First-principles data

Crystal, Space group, System, Functional, Result
c-Zr3N4, "I-43d, No. 220", "(110) biaxial strain, ε = -0.5%", r2SCAN meta-GGA, strain energy per atom 0.663 meV/atom; average of the two in-plane principal stresses (tension taken as positive) -1.948 GPa
ZnHgSSe, "R3m, No. 160", "(0001) biaxial strain, ε = -1.5%", DFT (PBEsol), strain energy per atom 3.299 meV/atom; average of the two in-plane principal stresses (tension taken as positive) -1.492 GPa
Al2MgO4 spinel, "Fd-3m, No. 227", "-2.4% (111) biaxial strain, out-of-plane dimension fixed", DFT (PBEsol), strain energy per atom 17.93 meV/atom; average of the two in-plane principal stresses (tension taken as positive) -12.76 GPa
Zn4SSe2Te, Pmm2, +3.6% shear strain between [100] and [010], PET-MAD-S 1.6 (machine-learned potential), strain energy per atom 1.818 meV/atom; shear stress 0.699 GPa
Zn2PN3, Cmc21, "+2% biaxial strain in the (010) plane, other dimensions held", SevenNet-0+D3(BJ) (machine-learned potential), strain energy per atom 10.50 meV/atom; average of the two in-plane principal stresses (tension taken as positive) 7.653 GPa
AlGaInN3, "P3m1, No. 156", uniaxially strained by +2% along [0001], DFT (PBEsol), "strain energy per atom 4.861 meV/atom; uniaxial stress (+ tensile, − compressive) 6.371 GPa"
HgBe3Te4, "P-43m, No. 215", "(110) biaxial strain, ε = -1.5%", r2SCAN meta-GGA, strain energy per atom 3.891 meV/atom; average of the two in-plane principal stresses (tension taken as positive) -1.639 GPa
AlAuZr, "F-43m, No. 216", "(001) biaxial strain, ε = +2%", WC, strain energy per atom 9.119 meV/atom; average of the two in-plane principal stresses (tension taken as positive) 3.651 GPa
ZnBeTe2, "P-4m2, No. 115", uniaxially strained by -0.8% along [110], DFT (PBEsol), "strain energy per atom 0.238 meV/atom; uniaxial stress (+ tensile, − compressive) -0.440 GPa"
CuCd2InSe4, Cm, -1% biaxial strain in the (010) plane, r2SCAN+rVV10, strain energy per atom 1.273 meV/atom; average of the two in-plane principal stresses (tension taken as positive) -0.773 GPa
CuAlCOCl4, P-1, +0.5% uniaxial strain along [100], rVV10, "strain energy per atom 0.038 meV/atom; uniaxial stress (+ tensile, − compressive) 0.079 GPa"
Sn2PtS3Se3, P3m1, +2.4% uniaxial strain along [0001], PET-OMat-S+D3(BJ) (machine-learned potential), "strain energy per atom 1.141 meV/atom; uniaxial stress (+ tensile, − compressive) 0.649 GPa"